formula & space group & case & observed & method & result \\
\hline
orthorhombic Nb2O5 & #25 & - & Nb2O5 (phase not stated): electron mass = 3 m_e (density-of-states) & LDA & effective mass of electrons 0.54 m_0 \\
hexagonal KYO2 & #194 & external pressure of 1.5 GPa & - & SCAN & calculated energy gap 1.60 eV \\